Task: estimate the r2SCAN+rVV10 result for Ca1 La2 Se6 Zr1 in P2<sub>1</sub>/c.
Answer: ρ<sub>calc</sub> 5.41 g cm⁻³, formation energy with respect to competing phases 59 meV per atom and energy of cohesion 5.38 eV/atom

Q: What does DFT-r2SCAN give for the (100) facet of Ca2 Mn1 Nb1 O6 in P1?
A: The γ<sub>surf</sub> is 1.21 J m⁻².

Q: What does DFT-r2SCAN give for the (10-17) surface of BaCO3 in R-3c (remark: perhaps lowered by a distortion)?
A: The γ<sub>surf</sub> is 0.34 J m⁻².

Q: What does DFT-r2SCAN give for Ga2 Mg2 O5 in P-1?
A: The calculated energy gap is 3.56 eV.

Task: estimate the DFT-r2SCAN result for Au1 Cs3 In6 in Pm-3m.
Answer: E<sub>form</sub> -0.21 eV/atom

Task: estimate the DFT-r2SCAN result for the (101) facet of H1 Mn1 Ti1 in P4/mmm.
Answer: workfunction 4.36 eV

Q: What does DFT-r2SCAN give for C1 Ca3 Se1 in P6<sub>3</sub>mc?
A: The net magnetic moment μ is 0.00 μB/atom.

Q: What does DFT-r2SCAN give for Mo1 Na1 O6 Si2 in C2/c?
A: The net magnetic moment μ is 0.00 μB/atom.